{"compound": "chalcopyrite CuAlS2", "space_group": "I-42d", "method": "DFT (r2SCAN)", "lowest zone-center optical phonon frequency (negative if imaginary) [1/cm]": 82.29}
{"compound": "CaF2", "space_group": "Fm-3m", "system": "+3% biaxial strain in the (110) plane", "method": "DFT (r2SCAN)", "energy relative to the unstrained structure [meV atom⁻¹]": 10.83, "mean in-plane stress σ_∥ (positive = tensile) [GPa]": 4.142}